Computed values

We ran r2SCAN0 on CuHg$_2$GaS$_4$ (space group Ama2, orthorhombic) (remark: doubtful: it includes the strain energy of another functional's geometry) and found that its energy relative to the I-4 order is 12.31 meV/atom.
When AgLiIn$_2$Te$_4$ (space group Fmm2, orthorhombic) is calculated with PET-OMat-S+D3(BJ) (machine-learned potential), the energy relative to the I-4 order is 4.744 meV/atom.
When InGa$_2$AlSb$_4$ (space group Ama2, orthorhombic) is calculated with HSE06 (remark: doubtful: it includes the strain energy of another functional's geometry), the energy relative to the I-4 order is 8.533 meV/atom.
We ran PBE0-1/3 on CdHgZn2S4 (space group Aem2) (remark: doubtful: it includes the strain energy of another functional's geometry) and found that its energy relative to the I-4 order is 3.840 meV/atom.
When AgCdSbS$_4$ (space group C2, monoclinic) (C2 order) is calculated with r2SCAN+D3(BJ) (remark: doubtful: it includes the strain energy of another functional's geometry), the energy relative to the I-4 order is 155.1 meV/atom.
When Zn$_2$SnGeP$_4$ (space group P1, triclinic) is calculated with PBEsol, the energy relative to the I-4 order is 1.273 meV/atom.
When Ag$_2$CuNTe$_4$ (space group I$\bar{4}$2m, tetragonal) is calculated with HSE06 (remark: doubtful: it includes the strain energy of another functional's geometry), the energy relative to the I-4 order is 92.92 meV/atom.
We ran mBEEF on CuHg$_2$GaSe$_4$ (space group Aem2, orthorhombic) (remark: doubtful: it includes the strain energy of another functional's geometry) and found that its energy relative to the I-4 order is 5.997 meV/atom.
When Cd$_2$SnGeP$_4$ (space group P1, triclinic) is calculated with PBEsol, the energy relative to the I-4 order is 47.13 meV/atom.
We ran TM on Hg$_2$SiTe$_4$ (space group Aem2, orthorhombic) (remark: doubtful: it includes the strain energy of another functional's geometry) and found that its energy relative to the I-4 order is 61.35 meV/atom.
We ran TM on Ag$_2$MnGaSe$_4$ (space group Fmm2, orthorhombic) (remark: doubtful: it includes the strain energy of another functional's geometry) and found that its energy relative to the I-4 order is 12.77 meV/atom.
When AgCuZnSnSe$_4$ (space group C2, monoclinic) (C2 order) is calculated with LDA (remark: doubtful: it includes the strain energy of another functional's geometry), the energy relative to the I-4 order is -1.262 meV/atom.